Simulation summary

N interstitial at the Σ9 [1$\bar{1}$0](114) symmetrical tilt boundary in bcc Mo, one N atom per 0.21 nm² of boundary, pulled along its normal at 0 K with the lateral lattice held, 36-site bicrystal 4.5 Å across at its narrowest with boundaries 14 Å apart by r2SCAN (remark: not checked against measurements) => change in ideal tensile strength relative to the clean grain boundary 15.6 %